Calculated properties

Calculations on an In atom (bonded to 6 O at 2.05 to 2.48 Å) in In-Ga-Zn oxide (amorphous, 4:2:3 metal atomic ratio) (undefected host, quenched structure no. 6) with LAK on r2SCAN geometries (remark: such values missed their lab check, which had only other elements; a learned potential made the glass) yield a quadrupole coupling C_Q of ¹¹⁵In of -258 MHz.

With r2SCAN with HSE06 band edges, we obtain for germanium-site sulfur (S_Ge) in zincblende Ge₀.₅Si₀.₅ (under the most favourable growth conditions for the dopant, Δμ_S = -1.14 eV and Δμ_Ge = 0 eV relative to the elemental phases) (remark: not checked against measurements) a formation energy with Fermi level at valence band top (charge +2) of 1.89 eV, a formation energy with Fermi level at valence band top (charge +1) of 2.21 eV, a formation energy with Fermi level at valence band top (charge 0) of 2.95 eV and a formation energy with Fermi level in mid gap of 2.76 eV.

With ωB97M-V without VV10//ωB97X-D3(BJ), we obtain for gaseous MoCpCl(CO)2 (name: dicarbonylchloro(cyclopentadienyl)molybdenum) (remark: not checked against measurements; a ground state's spin is unsure) a mean static electronic polarizability of 20.1 Å³.

Calculations on the recoil ejection of SiCl from the surface of clean Si(100)-p(2×2) buckled-dimer surface after addition of 5.1 Cl atoms per nm² (single 9.406 eV recoil event, entire SiCl fragment knocked perpendicularly away from the surface, initially held by 3 Si–Si bonds with its Si atom 1.94 Å lower than the highest atom, lateral cell area 1.18 nm², 0 K) with r2SCAN molecular dynamics yield a rise of the SiCl (at 117.52 fs) of 3.51 Å and a rise of the SiCl (at 151.04 fs) of 4.02 Å.

Calculations on the reaction [C4H7O]* + HfCp2Me2 → Me* + [C4H7O]Hf(C5H5)2Me* (HfCp2Me2 = bis(cyclopentadienyl)dimethylhafnium) at a full inhibitor layer of butanal (bound by butanal → C4H7O* + ½ H2; 4.0 per nm²), less one molecule per cell, on bare (110) face of tungsten (lateral cell area 1.48 nm², under 10 Pa of gas) with transition-state theory on rev-vdW-DF2//r2SCAN+rVV10 (remark: not checked against measurements; with estimated vibrations) yield a log10 of the rate constant of the reaction from the adsorbed state in s⁻¹ (250 °C) of 1.7.

Calculations on wurtzite Al₀.₆₇Sc₀.₃₃N containing 16.7 at.% boron relative to total cations (film orientation (0001), -3% biaxial strain, single quasi-random Al₂₄Sc₁₆B₈N₄₈ supercell, mono-domain) with GGA-PBEsol (remark: not checked against measurements) yield an elastic constant C11 of 286 GPa, an elastic constant C12 of 164 GPa, an elastic constant C13 of 131 GPa, an elastic constant C33 of 245 GPa and an elastic constant C44 of 71 GPa.

Calculations on gaseous LiCl (name: lithium chloride) with ωB97X-D3(BJ) yield a Hirshfeld charge on the Li atom of 0.57 e and a Hirshfeld charge on the Cl atom of -0.57 e.

Calculations on the aqueous cleavage of the Ti-N bond of Ti(NH2)3-NHTi(NH2)3 (a cluster model of a nitrogen-rich nitride of Ti) by F⁻ (pathway with the entering group first bound to the metal, at 1 M etchant with 3 more explicit waters) with LC-ωPBE-D3(BJ)/SMD//B3LYP-D4 (remark: this method missed its lab check; the change with temperature is unreliable; rough, as its top isn't a saddle; the metal has fewer neighbors than in many solids, so may react far more easily than its film; the metal may hold too few waters; ωB97M-V's barriers on metals are below measured ones; forms with a further bridge, which can be much lower, were left out) yield a log10 of the Eyring rate per bond in s⁻¹ (80 °C, 1 mol/L of etchant) of 7.0.

With r2SCAN on r2SCAN+rVV10 geometries, we obtain for a Si atom (in F3Si; bonded to 3 F, and to Mo of the surface) of reacted SiF4 (split into F3Si (on Mo) and F (on Mo)) on bare Mo(110) (coverage 0.89 per nm²) (remark: other products may be lower) a Bader charge of Si (ground state) of 1.98 e, a Bader charge of Si (with the core hole, counting its charge) of 1.85 e and an adsorbate's gain of Bader electrons with the core hole (which overstates the charge transfer) of 0.91.

With BEEF-vdW on rev-vdW-DF2 geometries, we obtain for an ordered monolayer of the thiol C18H38S (R-SH → RS* + ½ H2, R = octadecyl) on bare Rh(111) (5.36 molecules per nm², 1 per cell) (remark: this kind of calculation missed its lab check; such changes were mostly too negative) a change in work function on coating of -1.81 eV.

With r2SCAN meta-GGA, we obtain for an O atom (bonded to 3 In; 3.82 Å from the defect) at an O vacancy (charge +2; the missing O was bonded to 4 In; nearest metals In at 2.5 Å, In at 2.6 Å, In at 2.6 Å, In at 2.8 Å and In at 3.3 Å) in non-crystalline In₂O₃ (remark: not checked against measurements; a learned potential made the glass; without the cell's charged background, about 0.2 eV higher per unit of positive charge; with the core hole its sign may differ) an initial-state O 1s binding-energy shift (relative to its element's mean in the defect-free film) of -0.46 eV and an initial-state O 1s binding-energy shift (relative to the same atom without the defect) of -0.14 eV.

Calculations on HfO₂:Ta,N (Pbcn, Ta cation fraction 3.12%, N anion fraction 1.56%) (zero stress, one Hf₃₁TaO₆₃N special quasirandom structure (SQS)) with r2SCAN+rVV10 (remark: not checked against measurements) yield a shortest edge of the pseudocubic cell of 4.897 Å, a middle edge of the pseudocubic cell of 5.199 Å and a longest edge of the pseudocubic cell of 5.713 Å.

Calculations on Pd adsorbed on free-standing single-layer 2H-WSe₂ with rev-vdW-DF2 yield a most stable charge with Fermi level in mid gap of 0.00 e.

With r2SCAN+rVV10, we obtain for tBuCOOH adsorbed on bare RuO2(110) (associative (non-dissociative) adsorption at 0.85 nm⁻²) (remark: the slab's magnetism is unchecked; the slab's magnetism is probably much exaggerated; at best metastable, as a reacted form is lower in r2SCAN+rVV10) a shortest bond from adsorbate H to surface Ru of 2.22 Å, a largest change in C-H bond length on adsorption of 0.013 Å and a largest change in C-C bond length on adsorption of 0.010 Å.

With TASK on r2SCAN+rVV10 geometries, we obtain for a wurtzite-phase AlN (0001) layer between two grounded B-terminated TiB₂ (0001) contacts (8-cation-plane slab, TiB₂ in the AlB₂ structure epitaxially strained to the slab, atomically abrupt contacts, no domain walls) (remark: the same calculation in HSE06 missed its lab check) an electron barrier (interface that the polarization points away from) of 2.78 eV, an electron barrier (interface that the polarization points toward) of 4.12 eV, a hole barrier (interface that the polarization points away from) of 3.26 eV and a hole barrier (interface that the polarization points toward) of 1.92 eV.

With transition-state theory with Eckart tunneling on ωB97M-V//ωB97X-D3(BJ), we obtain for the gas-phase reaction Ru(chd)(CO)2 + B(OH)(OSiH3)2 → RuH(OB(OSiH3)2)(chd)(CO)2 (second reactant: a molecular model of boron's hydroxyl; surface modeled: silica; chd: 1,3-cyclohexadiene) (remark: not checked against measurements) a log10 of the rate constant in cm³ molecule⁻¹ s⁻¹ (100 °C, high-pressure limit) of -25.9, a log10 of the rate constant in cm³ molecule⁻¹ s⁻¹ (200 °C, high-pressure limit) of -23.9, a log10 of the rate constant in cm³ molecule⁻¹ s⁻¹ (300 °C, high-pressure limit) of -22.6 and a log10 of the rate constant in cm³ molecule⁻¹ s⁻¹ (400 °C, high-pressure limit) of -21.6.

With LDA on r2SCAN+rVV10 geometries, we obtain for a free-standing (100) film of 8 cation layers cut from anatase (I41/amd) TiO2 (bare) (remark: not checked against measurements) a surface energy (mean of both faces) of 0.91 J/m2 and a magnitude of the difference between its faces' vacuum levels of 0.00 eV.

Calculations on an O atom (bonded to 3 In and 1 Ga; 2.89 Å from the defect) at interstitial H (charge +1; as a hydroxyl; nearest metals Ga at 2.4 Å, Ga at 2.7 Å, In at 2.7 Å, Zn at 2.8 Å and Ga at 2.9 Å) in amorphous In-Ga-Zn oxide (In:Ga:Zn = 2:3:1) with HSE06 on r2SCAN geometries (remark: such values missed their lab check; a learned potential made the glass) yield a quadrupole coupling C_Q of ¹⁷O of -3.56 MHz.

With GGA-PBEsol, we obtain for randomly placed Al vacancies in Al3Ir [P63/mmc] (6.2 per 100 lattice sites, or 8% of the Al sites) (remark: the perfect host distorts too) a root-mean-square displacement of the atoms from their lattice sites of 0.19 Å and a largest principal strain against the perfect crystal at equal volume (in any cell, uncertain by up to 2 points) of 1.7 %.

Calculations on a free-standing (101) film of 8 cation layers cut from polar orthorhombic (Pca21) HfO2 (polar axis c, at -1.5% biaxial strain, with 1 × (OH⁻ added on the positive face and H⁺ added on the negative face) per 35 Å² cell) with one-shot HSE06 on r2SCAN+rVV10 orbitals and geometries (remark: this method missed its lab check; sensitive to the arrangement of H; the k-mesh can miss a band edge) yield an ionisation energy (from the bulk band edge, polarization's positive face) of 7.14 eV and an ionisation energy (from the bulk band edge, polarization's negative face) of 7.02 eV.

Calculations on the neutral aqueous hydrolysis of Ge(OH)₃-H at the Ge–H bond (associative pathway in pure water, 3 extra explicit H2O) with DLPNO-CCSD(T)/CBS//B3LYP-D4 plus ωB97M-V/SMD solvation (remark: this method missed its lab check; the change with temperature is unreliable; ωB97M-V's barriers for Ge and SiGe are far above those from measured etch rates) yield a log10 of the Eyring rate per bond in s⁻¹ (80 °C, in pure water) of -12.3 and a log10 of the Eyring rate per bond in s⁻¹ (160 °C, in pure water) of -9.2.

With ωB97M-V/SMD//B3LYP-D4 with 12 explicit outer waters, we obtain for [SiF(OH)₄]⁻ + HF = [SiF₂(OH)₃]⁻ + H₂O (aqueous) (remark: not checked against measurements, and ωB97M-V/SMD's mean absolute error on binding constants is 1.8 log units) a log10 of the equilibrium constant at 25 °C of 5.8 and a standard Gibbs energy of reaction at 25 °C of -32.9 kJ/mol.

Calculations on an ordered monolayer of the thiol C12H10S (R-SH → RS* + ½ H2, R = biphenyl-4-yl) on Cu(111) (clean surface) (areal density 5.21 nm⁻², 2-molecule supercell) with optB88-vdW on rev-vdW-DF2 geometries (remark: not checked against measurements; without the metal adatoms that real thiolates bind) yield a reaction energy per molecule (from the uncoated surface and the gas, negative if favourable) of -1.49 eV.

With LDA on rescaled PBEsol geometries, we obtain for the (465) surface of Ir (iridium) [Fm3̄m] (miscut from (111), without reconstruction) (remark: not checked against measurements) a work function of 5.65 eV. As measured, Ir (fcc, Fm-3m) has a work function of 5.3 eV (polycrystal).